First-principles data

Compound	Case	Method	Remark	Result
clean Si(001)-(2×1) surface with rebonded SB step edges	reaction Si3H8(g) → SiH(SiH3)2* + H* (dissociative adsorption) at the two atoms of the upper terrace's last dimer (bare Si and bare Si), 4.73 nm² cell	transition-state theory on r2SCAN+rVV10	this method missed its lab check on barriers; the steps were kept buckled, though a level form with spins is lower in some methods	log10(rate/s⁻¹) per free site from the gas at 1 Torr, 400 °C 2.7; log10(rate/s⁻¹) per free site from the gas at 1 Torr, 600 °C 2.3; log10(rate/s⁻¹) per free site from the gas at 1 Torr, 800 °C 2.1; log10(rate/s⁻¹) per free site from the gas at 1 Torr, 1000 °C 2.0; log10 k<sub>ads</sub>→TS (k in s⁻¹) at 400 °C 8.7; log10 k<sub>ads</sub>→TS (k in s⁻¹) at 600 °C 9.6
OH-terminated amorphous SiO<sub>2</sub> (4.1 OH/nm²)	reaction O-H* + SiH3(NMe2) → O-SiH3* + HNMe2 (first ligand exchange), 1.45 nm² cell	transition-state theory on RPBE//r2SCAN+rVV10	r2SCAN+rVV10 missed its lab check on barriers; a lower path may exist; one patch of a glass that a learned potential made; the products lie above the transition state	log10(rate/s⁻¹) per free site from the gas at 1 Torr, 300 °C -1.8; log10(rate/s⁻¹) per free site from the gas at 1 Torr, 400 °C -1.6; log10 k<sub>ads</sub>→TS (k in s⁻¹) at 100 °C 8.3; log10 k<sub>ads</sub>→TS (k in s⁻¹) at 200 °C 9.0
Si0.5Ge0.5(100)-(2×1), with one H on each dimer atom	etch step (*Ge)(*GeH)(*Si)SiH + Cl2(g) → (*Ge)(*Si)SiHCl + *GeHCl (Cl2 breaking the Si-Ge dimer bond), at a site where one Si atom starts bonded to H at 1.49, Si at 2.36, Ge at 2.40, Ge at 2.45 Å, 1.22 nm² cell	transition-state theory on rev-vdW-DF2//r2SCAN+rVV10	r2SCAN+rVV10 missed its lab check on barriers; a lower path may exist; one random arrangement of the alloy	log10(rate/s⁻¹) per free site, from the gas at 1 Torr and 25 °C 3.5; log10(rate/s⁻¹) per free site, from the gas at 1 Torr and 250 °C 3.3; log10(rate/s⁻¹) per free site, from the gas at 1 Torr and 600 °C 3.3; log10 k<sub>ads</sub>→TS (s⁻¹) at 25 °C, adsorbed state as reactant 9.3; log10 k<sub>ads</sub>→TS (s⁻¹) at 250 °C, adsorbed state as reactant 10.6; log10 k<sub>ads</sub>→TS (s⁻¹) at 600 °C, adsorbed state as reactant 11.4